Calculated properties

Ca4Fe (Pm-3m, #221) (on the lattice of Ca4Pt) was studied in HSE06, where its average DOS within approximately ±0.2 eV of the Fermi level equals 0.571 states/eV per atom, its spin polarisation near the Fermi level equals -4.12 % and its highest spin magnetic moment among all atomic sites equals 3.004 Bohr magnetons.
CaCo2SiSb (I4mm, #107) (-2.4% biaxial strain in the (001) plane) was studied in HSE06, where its average DOS within approximately ±0.2 eV of the Fermi level equals 0.238 states/eV per atom, its strain energy Es equals 12.55 meV atom⁻¹ and its half-trace of the in-plane stress tensor (compression negative) equals -5.225 GPa.
Within LDA, Ni2Sn3 (P63/mmc, #194) is found to have an average DOS within approximately ±0.2 eV of the Fermi level of 0.330 states/eV per atom.
Within r²SCAN, TiNbSi (I4mm, #107) is found to have an average DOS within approximately ±0.2 eV of the Fermi level of 0.823 states/eV per atom, an average Fermi velocity of 2.843 10⁵ m/s, an isotropically averaged Drude plasma energy of 3.628 eV, an in-plane Drude plasma frequency of 3.324 eV, a bare c-axis plasma frequency ωp,c of 4.170 eV and a product of resistivity and electron mean free path, averaged over directions of 11.84 10⁻¹⁶ Ω m².
Within rev-vdW-DF2, HfRh6Ga (P4/mmm, #123) is found to have an average DOS within approximately ±0.2 eV of the Fermi level of 0.847 states/eV per atom.
Within r²SCAN, ZnZr3N4 (I4/mmm) is found to have an average DOS within approximately ±0.2 eV of the Fermi level of 0.230 states/eV per atom.
Within vdW-DF2, V3TiC2Ge2 (P3m1) (remark: doubtful) is found to have an average DOS within approximately ±0.2 eV of the Fermi level of 0.706 states/eV per atom.
Within r2SCAN-L, Ru2GeO (R3m, #160) is found to have an average DOS within approximately ±0.2 eV of the Fermi level of 0.820 states/eV per atom and an average Fermi velocity of 2.601 10⁵ m/s.
Within MS-PBEl, SrLaAuGa (F-43m) (on the lattice of CaLaAuGa) is found to have an average DOS within approximately ±0.2 eV of the Fermi level of 0.647 states/eV per atom and an average Fermi velocity of 4.987 10⁵ m/s.
Within GGA-PBEsol, NbMo2C (Cmcm, #63) (on the lattice of NbV2C) is found to have an average DOS within approximately ±0.2 eV of the Fermi level of 0.534 states/eV per atom.
Within HSE06, Pd2AuCu (P4/mmm, #123) is found to have an average DOS within approximately ±0.2 eV of the Fermi level of 0.335 states/eV per atom and an average Fermi velocity of 8.175 10⁵ m/s.
Within LDA, Sc4AsS4 (I4/m, #87) is found to have an average DOS within approximately ±0.2 eV of the Fermi level of 0.294 states/eV per atom.
Within LDA, CaAu4Sb2 (R-3m, #166) is found to have an average DOS within approximately ±0.2 eV of the Fermi level of 0.238 states/eV per atom.
Ti5Ru (Cmmm) was studied in HISS, where its average DOS within approximately ±0.2 eV of the Fermi level equals 0.656 states/eV per atom.
TaZn5 (P-62m, #189) (on the lattice of TaAu5) was studied in N12, where its average DOS within approximately ±0.2 eV of the Fermi level equals 0.820 states/eV per atom.
Cu2Se (C2/m, #12) was studied in PBEsol+D3(BJ), where its average DOS within approximately ±0.2 eV of the Fermi level equals 0.149 states/eV per atom.
Within LDA, ScHf3O2S2 (P3m1, #156) is found to have an average DOS within approximately ±0.2 eV of the Fermi level of 0.588 states/eV per atom.
Within LDA, TaPd (Pmma, #51) is found to have an average DOS within approximately ±0.2 eV of the Fermi level of 0.909 states/eV per atom and an average Fermi velocity of 3.763 10⁵ m/s.
Within r²SCAN, V3W5 (Im-3m, #229) (+0.75% biaxial strain in the (110) plane) is found to have an average DOS within approximately ±0.2 eV of the Fermi level of 0.563 states/eV per atom, a strain energy Es of 2.237 meV atom⁻¹ and a half-trace of the in-plane stress tensor (compression negative) of 3.102 GPa.
Within HSE03, ScInTe2 (P63/mmc, #194) is found to have an average DOS within approximately ±0.2 eV of the Fermi level of 0.039 states/eV per atom.
Within OFR2, BaAl2 (Fd-3m, #227) is found to have an average DOS within approximately ±0.2 eV of the Fermi level of 0.549 states/eV per atom.
AgZnSn (F-43m, #216) was studied in HSE06, where its average DOS within approximately ±0.2 eV of the Fermi level equals 0.309 states/eV per atom, its average Fermi velocity equals 13.05 10⁵ m/s, its Voigt–Reuss–Hill shear modulus equals 10.75 GPa, its Hill-averaged Young's modulus equals 30.42 GPa, its elastic stiffness constant C11 equals 66.29 GPa and its elastic stiffness constant C12 equals 56.64 GPa.
Within GGA-PBEsol, Cu2HgPbTe4 (I-42m, #121) is found to have an average DOS within approximately ±0.2 eV of the Fermi level of 0.296 states/eV per atom, a Voigt–Reuss–Hill shear modulus of 15.68 GPa, a Hill-averaged Young's modulus of 42.46 GPa, an elastic stiffness constant C11 of 61.09 GPa, an elastic stiffness constant C12 of 42.22 GPa and an elastic stiffness constant C13 of 41.90 GPa.
Within HSE06, NbWMo4 (P3m1, #156) is found to have an average DOS within approximately ±0.2 eV of the Fermi level of 0.406 states/eV per atom.
Within HSE06, Ti2TaRh3 (P4/mmm, #123) is found to have an average DOS within approximately ±0.2 eV of the Fermi level of 0.620 states/eV per atom.
CsCl-type LaAg (Pm-3m, #221) was studied in optB88-vdW, where its average DOS within approximately ±0.2 eV of the Fermi level equals 1.073 states/eV per atom and its average Fermi velocity equals 4.521 10⁵ m/s.
Rh3Co (Pm-3m, #221) was studied in GGA-PBEsol, where its average DOS within approximately ±0.2 eV of the Fermi level equals 1.537 states/eV per atom, its average Fermi velocity equals 3.438 10⁵ m/s, its spin polarisation near the Fermi level equals 4.63 % and its highest spin magnetic moment among all atomic sites equals 1.812 Bohr magnetons.
orthorhombic OsB2 (-2% biaxial strain in the (001) plane) was studied in AM05, where its average DOS within approximately ±0.2 eV of the Fermi level equals 0.196 states/eV per atom, its strain energy Es equals 17.09 meV atom⁻¹ and its half-trace of the in-plane stress tensor (compression negative) equals -15.63 GPa.
ZrMoSi6 (P4/mmm, #123) (on the lattice of ZrMoAl6) was studied in PBEsol+SOC, where its average DOS within approximately ±0.2 eV of the Fermi level equals 0.690 states/eV per atom, its highest spin magnetic moment among all atomic sites equals 0.332 Bohr magnetons and its maximum absolute local orbital moment equals 0.011 Bohr magnetons.
BeHf (Cmcm) was studied in HSE06, where its average DOS within approximately ±0.2 eV of the Fermi level equals 0.718 states/eV per atom and its average Fermi velocity equals 3.983 10⁵ m/s.
Hf2CN (I41/amd, #141) was studied in HSE06, where its average DOS within approximately ±0.2 eV of the Fermi level equals 0.169 states/eV per atom.
Within LDA, Ga3N2P (I-4m2, #119) is found to have an average DOS within approximately ±0.2 eV of the Fermi level of 0.059 states/eV per atom.